DFT results

W₂Co₃Pt₄ (space group C2/m) was studied in PBEsol, where its heat of formation equals -0.20 eV/atom.
Within PBEsol, a neutral missing niobium atom in NbMo₄Pt₂Cu (space group P4̄m2) (32-atom supercell, referenced to the pure elements) is found to have a formation energy of 3.31 eV.
a Ti₃Co₂Cu(101̄0) slab (space group P3̄m1) (3.6 Å thick) was studied in PBEsol, where its surface energy equals 2.27 J m-2.
Pd₈Bi₃P (space group Cm) was studied in r2SCAN, where its crystallographic density D_x equals 11.57 g/cc, its mean NN distance equals 2.580 Å, its a-axis length equals 17.45 Å, its lattice constant b equals 3.550 Å, its cell parameter along the c axis equals 6.992 Å and its conventional unit cell angle β equals 90.72 degrees.
RhPt (space group R3̄m) was studied in r²SCAN+SOC, where its density of states N(E) averaged over approximately E_F ± 0.2 eV equals 1.557 states/eV per atom and its average Fermi velocity equals 3.700 10⁵ m/s.
EuRu₂P₂ (space group I4/mmm) was studied in HISS, where its density of states N(E) averaged over approximately E_F ± 0.4 eV equals 0.242 states/eV per atom, its spin polarization ratio near the Fermi energy equals 13.07 % and its largest on-site spin moment equals 6.928 Bohr magnetons.
a Mg₂HgZnTe₄(112̄0) slab (space group P3m1) (9.0 Å thick) was studied in HSE06, where its computed lowest direct bandgap equals 2.421 eV.
Ta2NbCo2Mo4 (space group C2/m) was studied in EV93, where its total magnetic moment per atom equals 0.33 μ_B/atom.
Within r2SCAN, Hf2TiN (space group Immm) is found to have a density of states N(E) averaged over approximately E_F ± 0.2 eV of 0.499 states/eV per atom and an average Fermi velocity of 3.736 10⁵ m/s.
Within r2SCAN, HfTi₂Sb (space group Cmcm) is found to have an a-axis length of 3.937 Å, a lattice constant b of 20.10 Å, a cell parameter along the c axis of 3.941 Å, a crystallographic density D_x of 8.433 g/cc, a mean NN distance of 2.839 Å and a smallest interatomic separation of 2.785 Å.
Within HSE06, a neutral missing arsenic atom in Pd₂AsSe (space group P2₁/c) (supercell size: 32 atoms) is found to have a density of states N(E) averaged over approximately E_F ± 0.4 eV of 0.348 states/eV per atom.
A substitutional lutetium impurity at the titanium site in titanium dioxide-II (1 of 16 replaced) was studied in PBEsol (remark: doubtful), where its net magnetic moment of the simulation cell (spin only) equals 0.213 Bohr magnetons and its largest on-site spin moment equals 0.013 Bohr magnetons.
Ru₈Si₉Ge₃ (space group C2) was studied in PET-MAD-S 1.6 (machine-learned potential), where its θ_D from elastic constants equals 478.6 K.
an In₃P₂As(100) slab (space group C2) (18.9 Å thick) was studied in PBEsol+D3, where its CBM depth below vacuum equals 4.25 eV.
Within PBEsol, a neutral missing oxygen atom (site 2 of 2) in Sc₂CoSnO₆ (space group R3) (supercell size: 40 atoms) (remark: doubtful) is found to have a computed widest gap in the density of states around E_F of 0.428 eV.
a Hf₃Ti₂In(010) slab (space group Cmmm) (13.2 Å thick) was studied in LDA, where its work function Φ equals 3.60 eV.
Within GW (G0W0@r²SCAN), Mg2GeO4 (space group Fd-3m) is found to have a computed widest gap in the density of states around E_F of 6.066 eV and a computed gap between the highest occupied and lowest unoccupied levels of 6.066 eV. When Mg2GeO4 (spinel, Fd-3m) is measured, the optical gap is 5.1 eV (film, spectroscopic ellipsometry).
a CoCu₂Al(112̄0) slab (space group R3m) (3.9 Å thick) was studied in r2SCAN, where its density of states N(E) averaged over approximately E_F ± 0.2 eV equals 0.428 states/eV per atom, its spin polarization ratio near the Fermi energy equals -10.07 % and its largest on-site spin moment equals 1.776 Bohr magnetons.
Within HSE06, a CaAu₂Si₂(100) slab (space group I4/mmm) (6.5 Å thick) (remark: doubtful) is found to have a density of states N(E) averaged over approximately E_F ± 0.2 eV of 0.234 states/eV per atom.
YTaSe4 (space group C2/c) was studied in r2SCAN, where its average volume per atom equals 25.0 Å³ per atom.
Within r2SCAN, CdBiO3 (space group R3) is found to have an average volume per atom of 14.4 Å³ per atom.
Within rSCAN, MgCd₄S₅ (space group I4̄m2) (remark: doubtful: it includes the strain energy of another functional's geometry) is found to have a heat of formation of -0.96 eV/atom.
A neutral platinum antisite on the titanium site (site 1 of 2) in Ti₃NbPt₁₂ (space group P4/mmm) (supercell size: 32 atoms) was studied in PBEsol, where its density of states N(E) averaged over approximately E_F ± 0.4 eV equals 0.625 states/eV per atom.
Within WC, a substitutional cadmium impurity at the aluminum site in YGa₄Al (space group Pmma) (1 of 4 replaced) is found to have a density of states N(E) averaged over approximately E_F ± 0.4 eV of 0.374 states/eV per atom.